First-principles data

trigonal ordered Sr₀.₅Ca₀.₅AgZn (P3̄m1) / DFT (r2SCAN) / silver 4d occupation number per atom: 9.9 / DOS-weighted average of E − EF over occupied Ag 4d states: -5.12 eV / zinc 3d occupation number per atom: 10 / DOS-weighted average of E − EF over occupied Zn 3d states: -7.49 eV
monoclinic RbAgPS₃ (C2/m) / r²SCAN+rVV10 / rubidium 4p occupation number per atom: 6.0 / centre of gravity of the occupied Rb 4p states with respect to the top of the valence band: -9.91 eV / silver 4d occupation number per atom: 9.8 / centre of gravity of the occupied Ag 4d states with respect to the top of the valence band: -3.39 eV / phosphorus 3p occupation number per atom: 2.9 / sulfur 3p occupation number per atom: 4.7
monoclinic C₁₆H₁₆N₂O₂S₂ (C2/c) / r²SCAN+rVV10 / nitrogen 2p occupation number per atom: 3.2 / centre of gravity of the occupied N 2p states with respect to the top of the valence band: -4.71 eV / sulfur 3p occupation number per atom: 3.9 / centre of gravity of the occupied S 3p states with respect to the top of the valence band: -2.46 eV
Tl5Te2Cl (I4/mcm) / r²SCAN+rVV10 / thallium 6s occupation number per atom: 1.8 / centre of gravity of the occupied Tl 6s states with respect to the top of the valence band: -5.35 eV / thallium 6p occupation number per atom: 1.1 / tellurium 5s occupation number per atom: 1.7 / centre of gravity of the occupied Te 5s states with respect to the top of the valence band: -10.87 eV / tellurium 5p occupation number per atom: 4.3
BaPt2Ga2 (P4/nmm) / DFT (r2SCAN) / gallium 4p occupation number per atom: 2.2 / DOS-weighted average of E − EF over occupied Ga 4p states: -3.34 eV
orthorhombic YAu₃Ga intermetallic (Pnma) / DFT (r2SCAN) / gallium 4p occupation number per atom: 2.6 / DOS-weighted average of E − EF over occupied Ga 4p states: -3.60 eV
tetragonal LaRhGa intermetallic (P4/nmm) / DFT (r2SCAN) / gallium 4s occupation number per atom: 1.2 / DOS-weighted average of E − EF over occupied Ga 4s states: -6.56 eV / gallium 4p occupation number per atom: 2.1 / DOS-weighted average of E − EF over occupied Ga 4p states: -2.32 eV
Cs3Sc3PaSe8 (R-3m) / r²SCAN+rVV10 / selenium 4p occupation number per atom: 4.8 / centre of gravity of the occupied Se 4p states with respect to the top of the valence band: -3.20 eV
orthorhombic strontium zinc germanide Sr₃Zn₂Ge₃ (Cmcm) / DFT (r2SCAN) / zinc 3d occupation number per atom: 10 / DOS-weighted average of E − EF over occupied Zn 3d states: -7.86 eV / germanium 4s occupation number per atom: 1.7 / DOS-weighted average of E − EF over occupied Ge 4s states: -8.64 eV / germanium 4p occupation number per atom: 3.9 / DOS-weighted average of E − EF over occupied Ge 4p states: -2.49 eV
tetragonal ordered Sr₀.₈Ca₀.₂F₂ (I4/m) / DFT (r2SCAN) / fluorine 2p occupation number per atom: 5.8 / centre of gravity of the occupied F 2p states with respect to the top of the valence band: -0.85 eV
triclinic C₈H₂₂CeCl₃O₃ (P1̄) / r²SCAN+rVV10 / cerium 5d occupation number per atom: 1.2 / centre of gravity of the occupied Ce 5d states with respect to the top of the valence band: -4.73 eV / cerium 4f occupation number per atom: 1.2 / centre of gravity of the occupied Ce 4f states with respect to the top of the valence band: -0.30 eV / hydrogen 1s occupation number per atom: 0.6 / centre of gravity of the occupied H 1s states with respect to the top of the valence band: -6.06 eV
hexagonal MgFe₂ intermetallic (P6₃/mmc) / DFT (r2SCAN) / iron 3d occupation number per atom: 6.8 / DOS-weighted average of E − EF over occupied Fe 3d states: -2.36 eV
tetragonal ordered LaCu₂In₀.₅Ga₁.₅ (P4̄m2) / DFT (r2SCAN) / lanthanum 5d occupation number per atom: 2.2 / DOS-weighted average of E − EF over occupied La 5d states: -2.22 eV / lanthanum 4f occupation number per atom: 0.1 / DOS-weighted average of E − EF over occupied La 4f states: -1.68 eV / copper 3d occupation number per atom: 9.7 / DOS-weighted average of E − EF over occupied Cu 3d states: -3.16 eV
YVSeS3 (P-1) / r²SCAN+rVV10 / yttrium 4d occupation number per atom: 1.8 / vanadium 3d occupation number per atom: 3.7 / centre of gravity of the occupied V 3d states with respect to the top of the valence band: -2.57 eV / selenium 4p occupation number per atom: 4.4 / centre of gravity of the occupied Se 4p states with respect to the top of the valence band: -1.61 eV / sulfur 3p occupation number per atom: 4.5
Tc(HF2)F4 (P-1) / r²SCAN+rVV10 / technetium 4d occupation number per atom: 4.3 / centre of gravity of the occupied Tc 4d states with respect to the top of the valence band: -4.53 eV / hydrogen 1s occupation number per atom: 0.3 / centre of gravity of the occupied H 1s states with respect to the top of the valence band: -8.79 eV / fluorine 2p occupation number per atom: 5.5 / centre of gravity of the occupied F 2p states with respect to the top of the valence band: -4.20 eV
monoclinic La₈PtGa₂ intermetallic (C2/m) / DFT (r2SCAN) / lanthanum 5d occupation number per atom: 2.2 / DOS-weighted average of E − EF over occupied La 5d states: -1.35 eV / lanthanum 4f occupation number per atom: 0.1 / DOS-weighted average of E − EF over occupied La 4f states: -1.09 eV / platinum 5d occupation number per atom: 8.8 / DOS-weighted average of E − EF over occupied Pt 5d states: -3.65 eV
monoclinic thallium cerium aluminum selenide TlCeAlSe₄ (P2₁/m) / r²SCAN+rVV10 / thallium 6s occupation number per atom: 1.9 / centre of gravity of the occupied Tl 6s states with respect to the top of the valence band: -4.47 eV / thallium 6p occupation number per atom: 0.8 / cerium 5d occupation number per atom: 2.0 / cerium 4f occupation number per atom: 1.0 / centre of gravity of the occupied Ce 4f states with respect to the top of the valence band: -1.17 eV
cubic cerium rhodium silicide Ce₄Rh₁₂Si (Im3̄m) / DFT (r2SCAN) / cerium 5d occupation number per atom: 2.5 / DOS-weighted average of E − EF over occupied Ce 5d states: -2.88 eV / cerium 4f occupation number per atom: 1.0 / DOS-weighted average of E − EF over occupied Ce 4f states: -1.50 eV / rhodium 4d occupation number per atom: 8.2 / DOS-weighted average of E − EF over occupied Rh 4d states: -2.49 eV
monoclinic manganese metastannate (C2/c) / r²SCAN+U / oxygen 2p occupation number per atom: 5.1 / centre of gravity of the occupied O 2p states with respect to the top of the valence band: -3.49 eV
hexagonal praseodymium cadmium phosphide PrCd₃P₃ (P6₃/mmc) / DFT (r2SCAN) / praseodymium 5d occupation number per atom: 2.1 / cadmium 4d occupation number per atom: 10 / centre of gravity of the occupied Cd 4d states with respect to the top of the valence band: -8.99 eV / phosphorus 3p occupation number per atom: 4.5 / centre of gravity of the occupied P 3p states with respect to the top of the valence band: -2.68 eV
La4PtPSe2 (P2/m) / r²SCAN+rVV10 / lanthanum 5d occupation number per atom: 2.0 / DOS-weighted average of E − EF over occupied La 5d states: -2.79 eV / lanthanum 4f occupation number per atom: 0.2 / DOS-weighted average of E − EF over occupied La 4f states: -2.60 eV / platinum 5d occupation number per atom: 8.9 / DOS-weighted average of E − EF over occupied Pt 5d states: -3.60 eV
LaZn2Sn2 (I4/mmm) / DFT (r2SCAN) / lanthanum 5d occupation number per atom: 2.3 / DOS-weighted average of E − EF over occupied La 5d states: -2.38 eV / lanthanum 4f occupation number per atom: 0.2 / DOS-weighted average of E − EF over occupied La 4f states: -1.20 eV / zinc 3d occupation number per atom: 10 / DOS-weighted average of E − EF over occupied Zn 3d states: -7.96 eV
La2Pd3Sb (P63/mmc) / DFT (r2SCAN) / antimony 5s occupation number per atom: 1.5 / DOS-weighted average of E − EF over occupied Sb 5s states: -9.82 eV / antimony 5p occupation number per atom: 3.7 / DOS-weighted average of E − EF over occupied Sb 5p states: -2.85 eV
triclinic C₁₄H₂₃NO₂ (P1̄) / r²SCAN+rVV10 / carbon 2p occupation number per atom: 2.9 / centre of gravity of the occupied C 2p states with respect to the top of the valence band: -4.42 eV / hydrogen 1s occupation number per atom: 0.7 / centre of gravity of the occupied H 1s states with respect to the top of the valence band: -4.64 eV / oxygen 2p occupation number per atom: 4.7 / centre of gravity of the occupied O 2p states with respect to the top of the valence band: -2.83 eV